When the Al2NiIr2Ru3(110) surface [P4/mmm] (9.6 Å film) is calculated with MS1, the density of states N(E) averaged over approximately E_F ± 0.2 eV is 0.870 states/eV per atom.
We ran DFT (PBEsol) on a (10-11) film of PtAg2 (about 11 Å thick ({511} on the underlying cubic axes), with Pd for the outermost Ag) and found that its density of states N(E) averaged over approximately E_F ± 0.2 eV is 0.545 states/eV per atom.
When the Co3Mo(100) surface [Pmmn] (8.0 Å film) is calculated with r²SCAN+rVV10 (remark: doubtful), the density of states N(E) averaged over approximately E_F ± 0.2 eV is 0.854 states/eV per atom, the spin polarization near the Fermi level is -15.93 % and the maximum local spin moment is 1.526 Bohr magnetons.
When the (001) surface of Nb2V2C3 [C2/m] (10.0 Å film) is calculated with hybrid DFT (HSE06), the density of states N(E) averaged over approximately E_F ± 0.2 eV is 0.364 states/eV per atom.
We ran MS-PBEl on the MoW4Ta(010) surface [P2_1/m] (8.9 Å film) and found that its density of states N(E) averaged over approximately E_F ± 0.2 eV is 0.693 states/eV per atom.
When GaMnSi [I4/mmm] is calculated with r²SCAN+rVV10, the density of states N(E) averaged over approximately E_F ± 0.2 eV is 0.459 states/eV per atom.
We ran hybrid DFT (HSE06) on PdNi2 [P-3m1] and found that its density of states N(E) averaged over approximately E_F ± 0.2 eV is 0.310 states/eV per atom, its spin polarization near the Fermi level is -27.90 % and its maximum local spin moment is 1.213 Bohr magnetons.
When the Cu9Ag(101) surface [P4/m] (12.2 Å film) is calculated with hybrid DFT (HSE06) (remark: doubtful), the density of states N(E) averaged over approximately E_F ± 0.2 eV is 0.224 states/eV per atom.